Calculated properties

SmRu2P2 (I4/mmm) by r2SCAN => modulus of rigidity 101 GPa, Young's modulus (Y) 249 GPa, Poisson's ratio ν 0.23, density ρ 8.61 g/cc, bulk modulus 142 GPa, A^U 0.62
BaMgAu2Al2 (P-3m1) by r2SCAN => modulus of rigidity 33.3 GPa, Young's modulus (Y) 85.3 GPa, Poisson's ratio ν 0.28, density ρ 7.27 g/cc, bulk modulus 63.9 GPa, A^U 0.53
Ti$_{2}$Ni$_{2}$Zn$_{3}$ (No. 166) by r2SCAN => modulus of rigidity 44.9 GPa, Young's modulus (Y) 121 GPa, Poisson's ratio ν 0.35, density ρ 7.06 g/cc, bulk modulus 132 GPa, A^U 1.5
AgMnO$_{3}$ (No. 2) by r²SCAN+U => modulus of rigidity 53.6 GPa, Young's modulus (Y) 143 GPa, Poisson's ratio ν 0.34, density ρ 6.23 g/cc, bulk modulus 141 GPa, A^U 1.1
CaAg2S2 (P-3m1) by r2SCAN => modulus of rigidity 28.9 GPa, Young's modulus (Y) 75.6 GPa, Poisson's ratio ν 0.31, density ρ 5.13 g/cc, bulk modulus 65.9 GPa, A^U 0.22
V$_{2}$OF$_{5}$ (No. 1) by r²SCAN+U => modulus of rigidity 42.4 GPa, Young's modulus (Y) 85.5 GPa, Poisson's ratio ν 0.01, density ρ 3.52 g/cc, bulk modulus 22.9 GPa, A^U 3.2
BiCrGeO$_{6}$ (No. 102) by r²SCAN+U => modulus of rigidity 103 GPa, Young's modulus (Y) 265 GPa, Poisson's ratio ν 0.28, density ρ 7.25 g/cc, bulk modulus 201 GPa, A^U 1.6
anti-Ruddlesden-Popper Sr$_{4}$P$_{2}$O (No. 139) by r²SCAN+rVV10 => modulus of rigidity 38.0 GPa, Young's modulus (Y) 93.1 GPa, Poisson's ratio ν 0.22, density ρ 3.90 g/cc, bulk modulus 56.2 GPa, A^U 0.20
DyAu2Si2 (I4/mmm) by r2SCAN => modulus of rigidity 48.8 GPa, Young's modulus (Y) 130 GPa, Poisson's ratio ν 0.33, density ρ 11.1 g/cc, bulk modulus 128 GPa, A^U 0.59
Ta4C3 (R3m) by r2SCAN => modulus of rigidity 174 GPa, Young's modulus (Y) 438 GPa, Poisson's ratio ν 0.26, density ρ 14.7 g/cc, bulk modulus 299 GPa, A^U 0.12
Sc3Cu4Sn2 (P-62m) by r2SCAN => modulus of rigidity 49.0 GPa, Young's modulus (Y) 126 GPa, Poisson's ratio ν 0.29, density ρ 6.49 g/cc, bulk modulus 97.6 GPa, A^U 0.20
NbWCr$_{2}$ (No. 225) by r2SCAN => modulus of rigidity 92.9 GPa, Young's modulus (Y) 247 GPa, Poisson's ratio ν 0.33, density ρ 11.2 g/cc, bulk modulus 239 GPa, A^U 0.86
Ba$_{3}$Cu$_{3}$Si$_{2}$ (No. 166) by r2SCAN => modulus of rigidity 19.0 GPa, Young's modulus (Y) 50.1 GPa, Poisson's ratio ν 0.32, density ρ 5.52 g/cc, bulk modulus 45.2 GPa, A^U 3.4
CmTaO4 (P2/c) by r2SCAN => modulus of rigidity 69.7 GPa, Young's modulus (Y) 182 GPa, Poisson's ratio ν 0.31, density ρ 10.4 g/cc, bulk modulus 153 GPa, A^U 0.30
thorium nitride fluoride (ThNF) (No. 166) by r2SCAN => modulus of rigidity 66.8 GPa, Young's modulus (Y) 174 GPa, Poisson's ratio ν 0.30, density ρ 9.34 g/cc, bulk modulus 146 GPa, A^U 0.16
La2PdZn2 (C2/m) by r2SCAN => modulus of rigidity 15.4 GPa, Young's modulus (Y) 42.7 GPa, Poisson's ratio ν 0.38, density ρ 7.19 g/cc, bulk modulus 61.1 GPa, A^U 0.86